First-principles data

HSE06 on r²SCAN geometries gives a Ga atom (bonded to 6 O at 1.95 to 2.15 Å) in a-InGaO (In:Ga = 1:5) (quenched, defect-free, sample ID 8) (remark: such values missed their lab check; a learned potential made the glass) a quadrupole coupling C_Q of ⁷¹Ga of -7.9 MHz.

r2SCAN gives interstitial Ag in Ti2AlN (P63/mmc) a Bader charge of Ag of -2.67 e, a magnetic moment of Ag of 0 μB, a relaxation volume of 16.2 Å³, a shortest Ag-Al distance of 2.28 Å and a shortest Ag-Ti distance of 2.82 Å.

PBEsol on rescaled r²SCAN geometries predicts that mode I cleavage on (100) in cubic indium phosphide (#216) (stepped cleavage surface, 5.91 Å × 5.91 Å surface cell) (remark: not checked against measurements; may be of another magnetic state; the clean faces are a reconstruction, which may need heat to form; may depend on the slab's thickness) has a relaxed work of separation (both faces together, for the lowest structure found in r2SCAN) of 1.819 J/m².

PBEsol on r²SCAN geometries gives diffusion of interstitial Li in hexagonal tantalum nitride (#189) (remark: not checked against measurements) a migration barrier (along [001]) of 1.04 eV and a migration barrier (in all three dimensions) of 2.29 eV.

r2SCAN gives As on Si's site near the interface of SiO2 on Si3N4 (1.1 Å into the amorphous SiO2 from interface 2, at a site bonded to 1 N + 3 O) (remark: one site in one model; the same calculation in HSE06 missed its lab check) a transition level above valence band of amorphous Si3N4 (+1/0) of 0.11 eV and a transition level above valence band of amorphous Si3N4 (0/-1) of 0.52 eV.

PBEsol gives a single chlorine atom on the (100) face of tantalum (remark: the same calculation in r2SCAN+rVV10 missed its lab check on barriers) a hopping diffusion barrier in the easiest direction of 0.248 eV.

HSE06 (relaxed in HSE06) predicts that H interstitial in amorphous In-Sn-Zn-O (In:Sn:Zn = 1:1:1) (sample-averaged) (remark: a learned potential made the glass; not checked against measurements; the RPA puts such levels lower in energy) has a transition level below conduction band (+1/-1, between each charge's most stable site, counting only the hydride at -1) of -1.19 eV.

rev-vdW-DF2 predicts that the reaction N2* → 2 N* on Si-terminated NbSi2(10-12) precovered with 5.9 N per nm² (1.53 nm² cell) (remark: this method missed its lab check on clean surfaces' barriers; the surface itself rearranges; counts from the reactant's rearranged layer) has an energy of the transition state relative to the gas-phase reactant of 0.57 eV and an energy of the transition state less that on the clean surface, both relative to the gas of 0.42 eV.

optB88-vdW on rev-vdW-DF2 geometries gives an ordered monolayer of the amine C6H7N (R-NH2 → RNH2*, R = phenyl) on bare α-Al2O3(1-102) (2.74 molecules per nm², 2 per cell) (remark: not checked against measurements) a reaction energy per molecule (from the uncoated surface and the gas, negative if favourable) of -2.07 eV.

r²SCAN+rVV10 predicts that the reaction Al-O + HCl → Al-Cl + H-O of one molecule with one Al-O bond in amorphous-phase LaAlO3 (reacted structure, one 1.79 Å bond chosen as representative, attacked Al (4 O), leaving O (2 Al, 1 La, at 93° and 126° to the bond)) (remark: a learned potential made the glass; other bonds change too; the molecule falls apart with no barrier; the attacked bond doesn't fully break) has a distance from the attacked Al to the leaving O of 1.95 Å, a distance from the attacked Al to the molecule's Cl of 2.64 Å, a distance from the molecule's Cl to the transferred H of 2.68 Å and a distance from the leaving O to the transferred H of 1.00 Å.

r²SCAN on HSE06 geometries gives Li on Ga's site next to Ti on Ga's site in β-Ga2O3 (C2/m) (charge 0, spin 1/2, on the Ga site with 4 O at a mean 1.84 Å and the Ga site with 6 O at a mean 2.00 Å, about C1 symmetry, nucleus: Ga with 6 O at 1.92 to 2.08 Å, 2.01 Å from the atom with the most spin) (remark: the sign means little, as η is near 1) a quadrupole coupling eQVzz/h of ⁶⁹Ga of -8.09 MHz.

HSE06 gives Si substituting for Cd in cubic ordered Mg0.75Cd0.25Te (#215) (alloy with ordered site occupancies) a highest stable charge of 2 e.

binary-encounter-Bethe (BEB) theory on G0W0 levels//ωB97X-D3(BJ) predicts that gaseous TeH(SMe) (name: hydrido(methanethiolato)tellurium) (remark: not checked against measurements) has an electron-impact ionization rate coefficient (Maxwellian electrons, kT = 2 eV) of 8.6e-16 m³/s, an electron-impact ionization rate coefficient (Maxwellian electrons, kT = 3 eV) of 5.4e-15 m³/s, an electron-impact ionization rate coefficient (Maxwellian electrons, kT = 5 eV) of 2.8e-14 m³/s and an electron-impact ionization rate coefficient (Maxwellian electrons, kT = 10 eV) of 1.2e-13 m³/s.

r2SCAN gives Ti diffusion along the (21-31) twin boundary in hcp Ru (remark: this method missed its lab check) a migration barrier of the pair of substitutional Ti and a vacancy on Ru sites (along [-12-1-3]) of 2.05 eV and a migration barrier of the pair of substitutional Ti and a vacancy on Ru sites (in the plane, perpendicular to [-12-1-3]) of 2.09 eV.

HSE06 ΔSCF gives a Si atom (bonded to 4 O at 1.60 to 1.67 Å; 2.7 Å from the defect's centre; 2.4 Å into the amorphous SiO2 from the Si0.75Ge0.25/SiO2 interface at the channel's lower face) at interstitial H (charge +1; 2.8 Å into the amorphous SiO2 from the SiO2/HfO2 interface nearest the channel's lower face) in a stack of Si0.75Ge0.25(001) channel strained to Si with HfO2/SiO2 as gate dielectric (remark: atoms' shifts narrowly missed their lab check; one small model of the interface; the alloy is an ordered stand-in; the frozen core made Si's shifts 12% too large in test molecules; includes this model's interface dipole) a core-level Si 2p binding-energy shift (relative to the mean line inside the Si0.75Ge0.25 without the defect) of 4.97 eV.

r2SCAN predicts that an O atom (bonded to 2 Ga and 1 Zn; 3.27 Å from the defect) at an O vacancy (charge +2; the missing O was bonded to 2 Ga and 1 Zn; nearest metals Zn at 1.8 Å, Ga at 2.0 Å, Ga at 2.4 Å, Ga at 3.0 Å and Zn at 3.2 Å) in a-GaZnO (Ga:Zn = 1:1) (remark: such values missed their lab check; a learned potential made the glass) has a quadrupole coupling C_Q of ¹⁷O of 6.09 MHz and a field-gradient asymmetry η of 0.32.

rev-vdW-DF2 predicts that the reaction AlH2(hfac)* → AlH2* + hfac* on Al/Cu-terminated η2-CuAl(001) (axes b < c < a) (hfac: hexafluoroacetylacetonate) (remark: this method puts whole depositions too far uphill) has a reaction energy (each species adsorbed separately) of 0.79 eV.

r²SCAN + transition-state theory with a kT/h prefactor gives Si dangling bond with mixed Ge/O/Si backbonding near the interface of a HfO2/SiO2 stack on Si0.5Ge0.5(001) pseudomorphic to Si (0.7 Å into the Si0.5Ge0.5 from interface 1, the upper (001) face of Si0.5Ge0.5 against SiO2, total charge 0, reaction: Si-H → bare Si + H in a nearby bond) (remark: one path at one site in one model; the same calculation in HSE06 missed its lab check) a log10 of the zero-point-corrected forward rate per second (at 125 °C) of -25.1, a log10 of the zero-point-corrected forward rate per second (at 400 °C) of -9.3, a log10 of the zero-point-corrected reverse rate per second (at 125 °C) of 3.0 and a log10 of the zero-point-corrected reverse rate per second (at 400 °C) of 7.3.

HSE06 gives the Cl–N complex (Cl_{C}–N_{C}) in 4H-silicon carbide (lowest-energy configuration for each charge state) (remark: not checked against measurements) a transition level above valence band (+2/+1) of 2.24 eV, a pressure coefficient of the transition level's height above the valence band (+2/+1) of 5 meV/GPa and a pressure coefficient of the transition level's depth below the conduction band (+2/+1) of -3 meV/GPa.

binary-encounter-Bethe (BEB) theory on G0W0 levels//ωB97X-D3(BJ) predicts that gaseous AlMe(OtBu) (name: (tert-butoxo)(methyl)aluminium) (remark: this method missed its lab check) has a peak total electron-impact ionization cross section of 20.1 Å².

r2SCAN gives As on Si's site next to Pt on Si's site in diamond cubic Si (Fd-3m) (net spin 0 μB at charge +1 and 1 μB at charge 0) (remark: such values missed their lab check) a relaxation energy (charge +1, from the geometry of charge 0) of 0.10 eV, a Huang Rhys factor (charge +1, from the geometry of charge 0) of 5.2, an effective phonon energy (charge +1, along the +1/0 configuration coordinate) of 20 meV, a relaxation energy (charge 0, from the geometry of charge +1) of 0.08 eV, a Huang Rhys factor (charge 0, from the geometry of charge +1) of 4.0 and an effective phonon energy (charge 0, along the +1/0 configuration coordinate) of 20 meV.

ωB97M-V//ωB97X-D3(BJ) gives the gas-phase dissociative ionization e⁻ + IrCp(CO)(thf) → IrCp(CO)⁺ + THF + 2 e⁻ (thf: tetrahydrofuran) (remark: not checked against measurements) a thermochemical threshold energy at 0 K of 8.04 eV.

binary-encounter-Bethe (BEB) theory on G0W0 levels//ωB97X-D3(BJ) gives gaseous SnF2(NH2) (name: amidodifluorotin) (remark: not checked against measurements) a total electron-impact ionization cross section at 10 eV of 0.0105 Å², a total electron-impact ionization cross section at 12 eV of 0.188 Å², a total electron-impact ionization cross section at 15 eV of 0.746 Å², a total electron-impact ionization cross section at 20 eV of 2.46 Å², a total electron-impact ionization cross section at 30 eV of 5.11 Å² and a total electron-impact ionization cross section at 50 eV of 7.58 Å².

r²SCAN + transition-state theory with a kT/h prefactor predicts that a regular Ge–Ge linkage near the (001) Ge/GeO2 interface (model #2) (0.0 Å into the Ge from interface 1, total charge 0, reaction: Ge-Ge + HF → Ge-F + H-Ge) (remark: one path at one site in one model; may include a change elsewhere in the stack; the products have a lower arrangement; not checked against measurements) has a log10 of the zero-point-corrected reverse rate per second (at 125 °C) of -0.4 and a log10 of the zero-point-corrected reverse rate per second (at 400 °C) of 5.3.